Q: What does ωB97M-V/SMD//B3LYP-D4 give for the aqueous cleavage of the Si-As bond of SiH2(OH)-AsH2 (a cluster model of arsenic-doped silicon) by OH⁻ (3 further explicit waters, etchant at 1 mol/L, associative path) (remark: this method missed its lab check)?
A: The E_elec(PC) rel. to isolated reactants is -133.3 kJ mol⁻¹.

Task: estimate the HSE06 ΔSCF on r2SCAN+rVV10 geometries result for a surface Al atom (bonded to 4 O, and to O of the adsorbate; 2.4 Å below the adsorbate-free surface's top heavy atom) beside intact adsorbed H2O on bare amorphous Al2O3 substrate (coverage 0.90 per nm²) (remark: one small patch, and a learned potential made the glass; at best metastable, as a reacted form is lower).
Answer: Al 2p3/2 core-level shift with respect to the substrate line 0.38 eV

Q: What does ωB97X-D3(BJ) give for the gas-phase reaction of TiI4 with Al(N(CH3)2)3 giving Ti(N(CH3)2)I3 and Al(N(CH3)2)2I by ligand exchange?
A: The new Ti–N bond length in the first product is 1.81 Å, the first-product Mayer bond order for the newly created Ti–N bond is 1.28, the Hirshfeld charge of Ti in the first product is 0.27 e, the Al-I bond length in the second product (bond formed by the reaction) is 2.46 Å, the Mayer's bond order for the new aluminum-iodine bond in the second-listed product is 1.13 and the Hirshfeld (stockholder) charge on the second product's Al atom is 0.52 e.

Q: What does BEEF-vdW + harmonic transition-state theory on rescaled rev-vdW-DF2 geometries and vibrations give for outward diffusion of N at the Rh(100) surface (1.7 N atoms/nm², from its most stable site up to 2.15 Å deep to that on the surface)?
A: The log₁₀(k/s⁻¹) at 200 °C is 11.8, the log₁₀(k/s⁻¹) at 300 °C is 12.0 and the log₁₀(k/s⁻¹) at 400 °C is 12.2.